Formula	Symmetry	Case	Functional	Remark	Result
ruthenium	Fm-3m, #225	fully relaxed (001)[100] shear deformation	DFT (PBEsol)	-	Cauchy shear stress at 1.4% shear strain 3.69 GPa; Cauchy shear stress at 3.5% shear strain 9.24 GPa
zinc-blende indium arsenide	F-43m, #216	La incorporated on the In sublattice, 1 × 10²⁰ neutral defects per cubic centimeter	HSE06 (partly with r²SCAN force constants) + T-matrix and Boltzmann transport	the same calculation in r2SCAN missed its lab check; from a small supercell, whose images affect the defect strongly	mode-averaged phonon scattering rate at 0.5 THz due solely to defect-induced mass disorder 0.0026 ns⁻¹; mode-averaged phonon scattering rate at 1 THz due solely to defect-induced mass disorder 0.079 ns⁻¹; mode-averaged phonon scattering rate at 1.5 THz due solely to defect-induced mass disorder 1.8 ns⁻¹; mode-averaged phonon scattering rate at 2 THz due solely to defect-induced mass disorder 1.9 ns⁻¹
hydroxylated α-Al2O3(1-102) substrate with 4.1 × 10¹⁴ terminal and 4.1 × 10¹⁴ bridging OH groups per cm²	-	surface Al atom (bonded to 5 O, and to S of the adsorbate; 1.5 Å below the adsorbate-free surface's top heavy atom) beside reacted EtSH (split into C2H5S (on Al) and H (on O)), surface coverage 0.82 nm⁻²	r²SCAN+rVV10	other products may be lower	min. Al-O bond distance 1.79 Å; length of the longest aluminum–oxygen bond 2.06 Å; substrate–adsorbate bond distance d(Al–S) 2.38 Å
α-cristobalite SiO2(101) surface with 4.9 single silanol groups per nm²	-	O atom (in C4H13N2O3Si; bonded to O and Si) of the adsorbed product of the step O-SiH(NMe2)2* + O3 → O-Si(NMe2)2(OOOH)* (earlier: SiH(NMe2)3 binds at O-H and loses NMe2 as HNMe2), surface coverage 0.61 nm⁻²	r²SCAN on r²SCAN+rVV10 geometries	the product may have lower forms; less sure, as electrons probably drifted into a level that the hole pulls down	Bader charge on core-ionised O, counting the hole's positive charge -0.48 e; gain in QTAIM electron population of the adsorbate due to the core hole (exaggerates the charge transfer) 0.11
monoclinic gallium oxide	-	Rh incorporated on the Ga sublattice, charge +1, spin 1/2, on the Ga site with 6 O at a mean 2.00 Å, about Cs symmetry, nucleus: Rh with 6 O at 1.93 to 2.03 Å, part of the defect and with the most spin	PBEsol on HSE06 geometries	-	net spin within the atom's Voronoi cell 0.561 electrons
wurtzite gallium nitride	-	Mn incorporated on the Ga sublattice complexed with S incorporated on the N sublattice, charge 0, spin 5/2, about Cs symmetry, nucleus: Ga with 4 N at 1.90 to 1.96 Å, 3.22 Å from the atom with the most spin, mean of 2 alike	DD-PBE0 on HSE06 geometries	the isotropic part lacks core polarization	A_iso(⁶⁹Ga) 12.7 MHz; anisotropic part (A∥ − a_iso)/2 of the ⁶⁹Ga hyperfine interaction 0.71 MHz
a-InGaZnO (In:Ga:Zn = 3:2:1)	-	Ga atom (bonded to 5 O; 2.66 Å from the defect) at an O vacancy holding two H (charge +2; as one H on metal and a hydroxyl; the missing O was bonded to 2 In and 2 Ga; nearest metals Ga at 1.7 Å, In at 2.3 Å, In at 2.4 Å, Ga at 2.6 Å and In at 3.5 Å)	LAK on r²SCAN geometries	such values missed their lab check; a learned potential made the glass	⁷¹Ga quadrupolar coupling constant C_Q -18.5 MHz
a free-standing (111) film of 3 cation layers cut from polar orthorhombic (Pca21) HfO2	-	polar axis c, with 4 × (O replaced by 2 F) on each face per 45 Å² cell	LDA on r²SCAN+rVV10 geometries	not checked against measurements; includes the effect of the field from its faces' net charge; it may have no barrier to the lower form; only metastable	excess energy normalised to surface area, averaged over both sides, taking the crystal and free HF and H2O at 0 K as zero -0.944 J m-2; excess energy over the bulk monoclinic (P21/c) polymorph and free HF and H2O molecules at 0 K -392.5 meV per cation; oxygen-to-fluorine substitution energy of the bare film per O replaced by 2 F (reactant HF, byproduct H2O, negative if favorable) -1.775 eV
2H-aluminum nitride	-	B incorporated on the Al sublattice complexed with Sc incorporated on the Al sublattice, charge +1, spin 1/2, about Cs symmetry, nucleus: N with 3 Al at 1.89 to 1.93 Å, with the most spin	HSE06 hybrid DFT	-	smallest-magnitude principal value of the ¹⁴N hyperfine tensor -11.6 MHz; ¹⁴N principal hyperfine coupling constant (middle by magnitude) -11.8 MHz; largest-magnitude principal value of the ¹⁴N hyperfine tensor 98.9 MHz; core contribution to A_iso(¹⁴N) -36.6 MHz
a bilayer of GaSe-type GaInS2 (S-In-Ga-S from the bottom) on HfSe2 in AbC CbbC stacking	-	sites lettered from the bottom, anions in capitals, strained to a common lattice	rev-vdW-DF2	not checked against measurements; sensitive to the choice of valence shells	energy relative to AbC AccA stacking 74.60 meV per unit cell; spacing of the atomic planes bounding the van der Waals gap 3.612 Å
amorphous In-Zn-O with In:Zn = 1:2	-	O atom (bonded to 2 In and 2 Zn; 3.63 Å from the defect) at an O vacancy (charge +2; the missing O was bonded to 4 Zn; nearest metals Zn at 2.0 Å, Zn at 2.4 Å, Zn at 2.8 Å, Zn at 2.8 Å and Zn at 3.1 Å)	LAK on r²SCAN geometries	such values missed their lab check; a learned potential made the glass; includes a lasting rearrangement of the glass	¹⁷O quadrupolar coupling constant C_Q 1.16 MHz
splitting of Al(C2H5)F2* into AlF2* and C2H5* on the Ni2Al3(10-11) surface with aluminum as the outermost layer	-	-	harmonic transition-state theory on r²SCAN+rVV10//rev-vdW-DF2	the same calculation in rev-vdW-DF2 missed its lab check on barriers	log₁₀ of the forward rate constant k_f (s⁻¹) at 200 °C 6.5; log₁₀ of the forward rate constant k_f (s⁻¹) at 300 °C 7.6; log₁₀ of the forward rate constant k_f (s⁻¹) at 400 °C 8.3; log10(k_rev/s⁻¹) at 300 °C, per site at unit coverages 10.1; base-10 logarithm of the reactive sticking coefficient at 300 °C 0.0
Mo(NH2)(HI)I3* → Mo(NH2)I3* + HI* on the Mo/N-terminated β-Mo2N(001) surface	-	-	harmonic transition-state theory on optB88-vdW//rev-vdW-DF2	the same calculation in rev-vdW-DF2 missed its lab check on barriers; the program warned about an electronic state; only an estimate, as no saddle converged	log₁₀ of the forward rate constant k_f (s⁻¹) at 200 °C 11.0; log₁₀ of the forward rate constant k_f (s⁻¹) at 300 °C 11.2; log₁₀ of the forward rate constant k_f (s⁻¹) at 400 °C 11.4
an O dangling bond (backed by two Al) near the interface of amorphous Al2O3 on monolayer MoS2	-	1.7 Å into the amorphous Al2O3 from interface 1	HSE06+D3(BJ)	one site in one model; the glass itself may hold the carrier; this method missed its lab check	configuration coordinate displacement ΔQ for the 0/-1 transition 4.9 amu^½ Å
CF3C(O)CCOH adsorbed on Rh(100)	-	-	rev-vdW-DF2	-	d_min(O–Rh), adsorbate O to surface Rh 2.14 Å; d_min(C–Rh), adsorbate C to surface Rh 1.99 Å; O–C bond length in the adsorbate 1.36 Å; d_max(C-C) within the adsorbate 1.53 Å; C–F bond length in the adsorbate 1.35 Å
the reaction N2H4* → NH2NH* + H* on Ir(211) precovered with 1.8 CH2CHCH2 per nm²	-	1.09 nm² cell	harmonic transition-state theory on RPBE//rev-vdW-DF2	-	log₁₀ of the forward rate constant k_f (s⁻¹) at 200 °C 8.2; log₁₀ of the forward rate constant k_f (s⁻¹) at 300 °C 9.0; log₁₀ of the forward rate constant k_f (s⁻¹) at 400 °C 9.6; log10(k_rev/s⁻¹) at 300 °C, per site at unit coverages 1.7